Computed values

## baddeleyite (zirconium dioxide), substitutional H impurity at the O site (HO), threefold O site, charge -1
DFT-PBEsol results
remark: rough, as an atom is too loosely held to be harmonic; sensitive to a small gap between the defect's levels
smallest eigenvalue of the on-site force-constant matrix of H: 0.8 eV/Å²
intermediate principal value of the onsite force-constant tensor Φii of the hydrogen atom: 4.7 eV/Å²
maximum principal value of the onsite force-constant tensor Φii of the hydrogen atom: 7.5 eV/Å²